{"compound": "Co3Al2Ge", "space_group": "#164", "method": "r2SCAN+rVV10", "ΔE_f [eV/atom]": -0.38}
{"compound": "Li4ZnGa2", "space_group": "#160", "method": "r2SCAN", "ΔE_f [eV/atom]": -0.31}
{"compound": "NaYO2", "space_group": "R-3m", "method": "r2SCAN", "ΔE_f [eV/atom]": -3.04}
{"compound": "In3SeS3", "space_group": "#166", "method": "r2SCAN+rVV10", "ΔE_f [eV/atom]": -0.69}